r2SCAN+rVV10 gives a top In atom (originally bonded to 5 O) carrying 3 hfac (the surface has 3 H on its O atoms) on bare bixbyite In2O3(111) surface (surface area of 1.78 nm² per cell) (remark: a state may be metastable; crowded by its periodic images) a Bader charge of the In atom of 2.04 e, a total Bader charge of the ligands of -2.49 e, an outward displacement of the In atom of 1.19 Å, a length of the In atom's shortest bond to the surface of 2.08 Å and a number of the In atom's remaining bonds to the surface of 3.
r2SCAN+rVV10 gives a neutral In atom on Ga's site in clean (11-20) surface of GaN (A = 1.14 nm² per surface cell) a Bader charge of the In atom (in the top atomic layer) of 1.50 e, a Bader charge of the In atom (in the second atomic layer) of 1.57 e, a Bader charge of the In atom (in the third atomic layer) of 1.57 e, a Bader charge of the In atom (in the fourth atomic layer) of 1.58 e and a Bader charge of the In atom (in the fifth atomic layer) of 1.58 e.
r²SCAN predicts that the In_C defect in 4H-carborundum (lattice site of multiplicity 2 and Wyckoff letter b, bonded to 4 Si, bond lengths averaging 1.88 Å) has a Bader charge of the In atom (defect charge +4) of 0.29 e, a Bader charge of the In atom (defect charge 0) of -0.46 e and a Bader charge of the In atom (defect charge -1) of -0.57 e.
r2SCAN+rVV10 gives the In_Ga defect in gallium(III) antimonide a Bader charge of the In atom (defect charge 0) of 0.48 e.
r²SCAN predicts that the In_Li defect in ferroelectric lithium metatantalate has a Bader charge of the In atom (defect charge +2) of 2.00 e and a Bader charge of the In atom (defect charge 0) of 0.95 e.
r2SCAN+rVV10 predicts that a top In atom (originally bonded to 6 F) carrying 3 C2H5 (the surface has 3 F fewer) on InF3(01-12) slab (surface area of 1.17 nm² per cell) (remark: a ligand is more a radical than an anion; a state may be metastable; electrons also move or pair; its electronic state is in doubt) has a Bader charge of the In atom of 1.43 e, a total Bader charge of the ligands of -0.51 e, an outward displacement of the In atom of 2.11 Å, a length of the In atom's shortest bond to the surface of 2.22 Å and a number of the In atom's remaining bonds to the surface of 2.
r²SCAN gives the In_Nb defect in B-niobia a Bader charge of the In atom (defect charge 0) of 2.06 e and a Bader charge of the In atom (defect charge -2) of 2.07 e.
r²SCAN gives the In_Y defect in YAG (yttrium aluminum garnet) (No. 230) (remark: this charge state isn't settled) a Bader charge of the In atom (defect charge -2) of 0.82 e.